Calculated properties

crystal & symmetry & system & theory & remark & γ_surf [J m-2] \\
\hline
NiAsS & Pca21 & (010) surface, 11.2 Å film & DFT-HSE06 & doubtful: it includes the strain energy of another functional's geometry & 0.64 \\
MgBeCd2Te4 & Cm & (010) surface plane, 4.4 Å film & DFT-PBEsol & - & 0.25 \\
Fe2Ir & C2/m & (001) surface plane, 17.5 Å film & SevenNet-0 (machine-learned potential) & - & 1.96 \\
ordered In0.8Ga0.2As0.2Sb0.8 & R3m & (11-20) surface plane, 9.0 Å film & DFT-HSE06 & doubtful: it includes the strain energy of another functional's geometry & 0.41 \\
LiBa2RuO6 & Fm-3m & (110) surface plane, 8.5 Å film & DFT-r2SCAN & - & 0.71 \\
Zr8C3N2 & C2/m & (110) surface plane, 16.7 Å film & DFT (LDA) & doubtful: it includes the strain energy of another functional's geometry & 2.50 \\
Ca2NbN3 & C2/c & (110) surface, 10.8 Å film & DFT-PBEsol & - & 1.27 \\
BaPdP & P6_3/mmc & (11-20) surface plane, 8.3 Å film & MACE-MPA-0 (machine-learned potential) & - & 0.80 \\